Calculated properties

compound & symmetry & system & functional & remark & smallest-magnitude principal value of the ²⁵Mg hyperfine tensor [MHz] & ²⁵Mg HFC principal component A$_{ii}$ (middle in magnitude) [MHz] & largest-magnitude ²⁵Mg A-tensor eigenvalue [MHz] \\
\hline
MgO & Fm$\bar{3}$m, no. 225 & $\mathrm{B_{Mg}}$, charge 0, spin 1/2, about C3v symmetry, nucleus: Mg with 6 O at 1.96 to 2.13 Å, 4.7 Å from the atom with the most spin, mean of 3 alike & HSE06 & the isotropic part lacks core polarization & -2.87 & -2.87 & -3.37 \\